Computed values

| Crystal | Symmetry | Theory | Result |
|---|---|---|---|
| WAlInO6 | P-31c | HISS | calculated smallest direct gap 5.093 eV |
| HfCa6S8 | Fm-3m | r2SCAN | mean electron mass 0.57 m_e |
| V4B2SnGe | P-6m2 | PBEsol | volume 12.8 Å³/atom |
| Zn2SeCl2 | P-3m1 | r2SCAN+D3(BJ) | mean electron mass 0.30 m_e |